{"formula": "Fe₄HfGe₆(001) slab", "sg": "#121", "case": "4.3 Å film", "xc": "hybrid DFT (HSE06)", "largest spin moment on one atom [μB]": 2.996}
{"formula": "Ni₄Fe₅Mn(110) slab", "sg": "#99", "case": "5.2 Å film", "xc": "hybrid DFT (HSE06)", "largest spin moment on one atom [μB]": 4.258}
{"formula": "FeCl₄", "sg": "#65", "xc": "DFT (r2SCAN)", "largest spin moment on one atom [μB]": 3.373}
{"formula": "CaMn2NP", "case": "(100) film, about 7 Å thick (on the ordered crystal's own axes), with Fe for the outermost Mn", "xc": "HSE12s", "largest spin moment on one atom [μB]": 3.204}
{"formula": "InMnF3", "sg": "P-1", "case": "Bi substituting for Mn, 1 in 6", "xc": "DFT (r2SCAN)", "remark": "not the ground state", "largest spin moment on one atom [μB]": 4.389}
{"formula": "FeMgC₂O₆", "sg": "#148", "xc": "hybrid DFT (HSE06)", "largest spin moment on one atom [μB]": 3.709}
{"formula": "Al₃Ga₃P₄As₂", "sg": "#8", "case": "neutral gallium vacancy (site 3 of 3), 36-atom cell", "xc": "optB88-vdW", "largest spin moment on one atom [μB]": 0.201}
{"formula": "ReU₃O₁₂", "sg": "#229", "xc": "DFT (r2SCAN)", "largest spin moment on one atom [μB]": 0.366}
{"formula": "V₄SbSe₈", "sg": "#216", "xc": "HISS", "largest spin moment on one atom [μB]": 1.996}
{"formula": "matlockite-type BaFI", "sg": "P4/nmm", "case": "neutral I vacancy, 24-atom cell", "xc": "DFT (r2SCAN)", "largest spin moment on one atom [μB]": 0.015}
{"formula": "AgC₂N₃", "sg": "#62", "case": "molybdenum-for-silver substitution, 1 in 8", "xc": "PBE0", "remark": "doubtful: differences from other cells or methods may come from unequal k-meshes, smearings or other settings", "largest spin moment on one atom [μB]": 2.524}
{"formula": "ilmenite NiTiO3", "sg": "R-3", "case": "Bi substituting for Ti, 1 in 8", "xc": "DFT (r2SCAN)", "remark": "not the ground state", "largest spin moment on one atom [μB]": 1.673}